ScMgNiCu (F-43m); r2SCAN; unscreened Drude plasma frequency ħω_p: 6.01 eV; energy of the lowest plasmon mode: 13.27 eV; plasmonic quality factor −ε1/ε2 at 633 nm: 0.57; αs (opaque sample): 33 %; visible transmittance T_vis at a film thickness of 10 nm: 42 %; average interband ε₂ between 800 and 2500 nm: 23
ZnGa (P4/mmm); r2SCAN; unscreened Drude plasma frequency ħω_p: 12.24 eV; minimum unscreened plasma energy over polarizations: 11.55 eV; energy of the lowest plasmon mode: 13.45 eV; plasmonic quality factor −ε1/ε2 at 633 nm: 1.8; αs (opaque sample): 10 %; visible transmittance T_vis at a film thickness of 10 nm: 9 %
LiZnGe (P-6m2); r2SCAN; unscreened Drude plasma frequency ħω_p: 4.04 eV; minimum unscreened plasma energy over polarizations: 2.61 eV; energy of the lowest plasmon mode: 14.29 eV; αs (opaque sample): 49 %; visible transmittance T_vis at a film thickness of 10 nm: 16 %; hyperbolic bandwidth: 0.00 eV
Heusler LuNi2Sn (Fm-3m); r2SCAN; unscreened Drude plasma frequency ħω_p: 4.06 eV; energy of the lowest plasmon mode: 14.86 eV; plasmonic quality factor −ε1/ε2 at 633 nm: 0.34; αs (opaque sample): 46 %; visible transmittance T_vis at a film thickness of 10 nm: 35 %; average interband ε₂ between 800 and 2500 nm: 28
MnFeZn (I4mm); r2SCAN; unscreened Drude plasma frequency ħω_p: 5.84 eV; minimum unscreened plasma energy over polarizations: 5.72 eV; energy of the lowest plasmon mode: 13.93 eV; plasmonic quality factor −ε1/ε2 at 633 nm: 0.28; αs (opaque sample): 36 %; visible transmittance T_vis at a film thickness of 10 nm: 29 %
Ag (R-3m); r2SCAN; unscreened Drude plasma frequency ħω_p: 9.20 eV; plasmonic quality factor −ε1/ε2 at 633 nm: 7.1; αs (opaque sample): 8 %; visible transmittance T_vis at a film thickness of 10 nm: 54 %; average interband ε₂ between 800 and 2500 nm: 1.5; vs experiment: Ag (Fm-3m): plasma energy 9.1 eV (Drude, interband term separate)
Ba2Ag4AuZn3 (P-4m2); r2SCAN; unscreened Drude plasma frequency ħω_p: 4.68 eV; minimum unscreened plasma energy over polarizations: 4.02 eV; energy of the lowest plasmon mode: 7.63 eV; plasmonic quality factor −ε1/ε2 at 633 nm: 0.56; αs (opaque sample): 30 %; visible transmittance T_vis at a film thickness of 10 nm: 29 %
YPd6Cu5 (Cmmm); r2SCAN; unscreened Drude plasma frequency ħω_p: 4.35 eV; minimum unscreened plasma energy over polarizations: 4.23 eV; plasmonic quality factor −ε1/ε2 at 633 nm: 0.02; αs (opaque sample): 40 %; visible transmittance T_vis at a film thickness of 10 nm: 23 %; hyperbolic bandwidth: 0.00 eV
NiAu3Zn (Cmcm); r2SCAN; unscreened Drude plasma frequency ħω_p: 6.58 eV; minimum unscreened plasma energy over polarizations: 5.91 eV; plasmonic quality factor −ε1/ε2 at 633 nm: 0.37; αs (opaque sample): 32 %; visible transmittance T_vis at a film thickness of 10 nm: 24 %; hyperbolic bandwidth: 0.00 eV
LaZr2 (Cmcm); r2SCAN; unscreened Drude plasma frequency ħω_p: 2.63 eV; minimum unscreened plasma energy over polarizations: 1.51 eV; energy of the lowest plasmon mode: 11.95 eV; plasmonic quality factor −ε1/ε2 at 633 nm: 0.34; αs (opaque sample): 33 %; visible transmittance T_vis at a film thickness of 10 nm: 18 %
NbV2Ru (P4/mmm); r2SCAN; unscreened Drude plasma frequency ħω_p: 6.03 eV; minimum unscreened plasma energy over polarizations: 5.92 eV; energy of the lowest plasmon mode: 11.10 eV; plasmonic quality factor −ε1/ε2 at 633 nm: 0.35; αs (opaque sample): 32 %; visible transmittance T_vis at a film thickness of 10 nm: 13 %
AgGa8Al6 (P-3); r2SCAN; unscreened Drude plasma frequency ħω_p: 6.76 eV; minimum unscreened plasma energy over polarizations: 5.99 eV; energy of the lowest plasmon mode: 13.85 eV; plasmonic quality factor −ε1/ε2 at 633 nm: 1.1; αs (opaque sample): 16 %; visible transmittance T_vis at a film thickness of 10 nm: 11 %
Li2RhAl (F-43m); r2SCAN; unscreened Drude plasma frequency ħω_p: 6.72 eV; energy of the lowest plasmon mode: 5.56 eV; plasmonic quality factor −ε1/ε2 at 633 nm: 0.77; αs (opaque sample): 28 %; visible transmittance T_vis at a film thickness of 10 nm: 31 %; average interband ε₂ between 800 and 2500 nm: 27
EuPd2P2 (I4/mmm); r2SCAN; unscreened Drude plasma frequency ħω_p: 3.73 eV; energy of the lowest plasmon mode: 15.89 eV; αs (opaque sample): 50 %; visible transmittance T_vis at a film thickness of 10 nm: 36 %; average interband ε₂ between 800 and 2500 nm: 24
Sr2GaAl7 (P-4m2); r2SCAN; unscreened Drude plasma frequency ħω_p: 4.25 eV; minimum unscreened plasma energy over polarizations: 2.10 eV; energy of the lowest plasmon mode: 12.84 eV; αs (opaque sample): 39 %; visible transmittance T_vis at a film thickness of 10 nm: 13 %; hyperbolic bandwidth: 0.33 eV
Ti4GaAlO2 (P-6m2); r2SCAN; unscreened Drude plasma frequency ħω_p: 2.83 eV; minimum unscreened plasma energy over polarizations: 2.20 eV; energy of the lowest plasmon mode: 15.43 eV; αs (opaque sample): 44 %; visible transmittance T_vis at a film thickness of 10 nm: 20 %; hyperbolic bandwidth: 0.00 eV
HfNiZn (P-62m); r2SCAN; unscreened Drude plasma frequency ħω_p: 3.97 eV; minimum unscreened plasma energy over polarizations: 3.30 eV; energy of the lowest plasmon mode: 15.43 eV; αs (opaque sample): 42 %; visible transmittance T_vis at a film thickness of 10 nm: 17 %; hyperbolic bandwidth: 0.00 eV
NiPdSi2 (Pmc21); r2SCAN; unscreened Drude plasma frequency ħω_p: 5.13 eV; minimum unscreened plasma energy over polarizations: 4.27 eV; energy of the lowest plasmon mode: 20.20 eV; αs (opaque sample): 45 %; visible transmittance T_vis at a film thickness of 10 nm: 24 %; hyperbolic bandwidth: 0.00 eV
Ti2Zn3Ga (Pmm2); r2SCAN; unscreened Drude plasma frequency ħω_p: 3.10 eV; minimum unscreened plasma energy over polarizations: 2.32 eV; energy of the lowest plasmon mode: 15.46 eV; αs (opaque sample): 48 %; visible transmittance T_vis at a film thickness of 10 nm: 32 %; hyperbolic bandwidth: 0.00 eV
La8CuGa2 (C2/m); r2SCAN; unscreened Drude plasma frequency ħω_p: 2.22 eV; minimum unscreened plasma energy over polarizations: 1.83 eV; energy of the lowest plasmon mode: 10.97 eV; plasmonic quality factor −ε1/ε2 at 633 nm: 0.36; αs (opaque sample): 34 %; visible transmittance T_vis at a film thickness of 10 nm: 19 %
Sr2CaGe2N2 (P21/m); r2SCAN; unscreened Drude plasma frequency ħω_p: 2.37 eV; minimum unscreened plasma energy over polarizations: 0.51 eV; energy of the lowest plasmon mode: 1.36 eV; width of the transparent region above the plasmon frequency: 0.27 eV; αs (opaque sample): 69 %; visible transmittance T_vis at a film thickness of 10 nm: 55 %
LuPdZn (P-62m); r2SCAN; unscreened Drude plasma frequency ħω_p: 3.99 eV; minimum unscreened plasma energy over polarizations: 3.47 eV; energy of the lowest plasmon mode: 13.23 eV; plasmonic quality factor −ε1/ε2 at 633 nm: 0.80; αs (opaque sample): 33 %; visible transmittance T_vis at a film thickness of 10 nm: 40 %
Y3ZrBi5 (P63/mcm); r²SCAN+rVV10; unscreened Drude plasma frequency ħω_p: 3.16 eV; minimum unscreened plasma energy over polarizations: 1.92 eV; energy of the lowest plasmon mode: 15.07 eV; αs (opaque sample): 44 %; visible transmittance T_vis at a film thickness of 10 nm: 18 %; hyperbolic bandwidth: 0.05 eV
Sr3Mn2RuO9 (P-3m1); r²SCAN+U; unscreened Drude plasma frequency ħω_p: 2.37 eV; energy of the lowest plasmon mode: 1.17 eV; width of the transparent region above the plasmon frequency: 0.00 eV; αs (opaque sample): 72 %; visible transmittance T_vis at a film thickness of 10 nm: 63 %; hyperbolic bandwidth: 0.00 eV
Ba2Pd2Cu (Immm); r2SCAN; unscreened Drude plasma frequency ħω_p: 3.29 eV; minimum unscreened plasma energy over polarizations: 2.23 eV; energy of the lowest plasmon mode: 7.61 eV; plasmonic quality factor −ε1/ε2 at 633 nm: 0.02; αs (opaque sample): 52 %; visible transmittance T_vis at a film thickness of 10 nm: 41 %
Sc5P3 (P63/mcm); r2SCAN; unscreened Drude plasma frequency ħω_p: 2.48 eV; minimum unscreened plasma energy over polarizations: 2.08 eV; energy of the lowest plasmon mode: 17.32 eV; αs (opaque sample): 53 %; visible transmittance T_vis at a film thickness of 10 nm: 45 %; hyperbolic bandwidth: 0.00 eV
Ca4Pt2N (I4/mmm); r2SCAN; unscreened Drude plasma frequency ħω_p: 2.86 eV; minimum unscreened plasma energy over polarizations: 1.94 eV; energy of the lowest plasmon mode: 0.89 eV; width of the transparent region above the plasmon frequency: 0.00 eV; αs (opaque sample): 62 %; visible transmittance T_vis at a film thickness of 10 nm: 38 %
La4PTe2Se (P2/m); r²SCAN+rVV10; unscreened Drude plasma frequency ħω_p: 2.88 eV; minimum unscreened plasma energy over polarizations: 2.35 eV; energy of the lowest plasmon mode: 13.75 eV; αs (opaque sample): 58 %; visible transmittance T_vis at a film thickness of 10 nm: 73 %; hyperbolic bandwidth: 0.12 eV
La2Cu2In3 (C2/m); r2SCAN; unscreened Drude plasma frequency ħω_p: 3.13 eV; minimum unscreened plasma energy over polarizations: 2.87 eV; energy of the lowest plasmon mode: 11.77 eV; plasmonic quality factor −ε1/ε2 at 633 nm: 0.30; αs (opaque sample): 39 %; visible transmittance T_vis at a film thickness of 10 nm: 24 %
Y3Zn4Ge4 (Immm); r2SCAN; unscreened Drude plasma frequency ħω_p: 3.70 eV; minimum unscreened plasma energy over polarizations: 3.36 eV; energy of the lowest plasmon mode: 14.97 eV; αs (opaque sample): 48 %; visible transmittance T_vis at a film thickness of 10 nm: 24 %; hyperbolic bandwidth: 0.00 eV
Mo2CuAl5 (P4/mmm); r2SCAN; unscreened Drude plasma frequency ħω_p: 1.99 eV; minimum unscreened plasma energy over polarizations: 1.71 eV; energy of the lowest plasmon mode: 18.35 eV; αs (opaque sample): 52 %; visible transmittance T_vis at a film thickness of 10 nm: 19 %; hyperbolic bandwidth: 0.00 eV
Ca2Pt3GaAl4 (P-4m2); r2SCAN; unscreened Drude plasma frequency ħω_p: 5.23 eV; minimum unscreened plasma energy over polarizations: 3.63 eV; energy of the lowest plasmon mode: 14.37 eV; plasmonic quality factor −ε1/ε2 at 633 nm: 0.73; αs (opaque sample): 30 %; visible transmittance T_vis at a film thickness of 10 nm: 28 %